DFT results

HSE06-D3(BJ)//r2SCAN+rVV10 with a ωB97M-V cluster correction gives the reaction SnH4(g) → SnH3* + H* (dissociative adsorption) at two bonded surface atoms (bare Si and bare Si) on otherwise H-terminated Si(110) (1.25 nm² surface cell) (remark: not checked against measurements) an E_ads before reaction (negative = bound) of -0.64 eV and a reaction energy from separated reactants to product of -2.75 eV.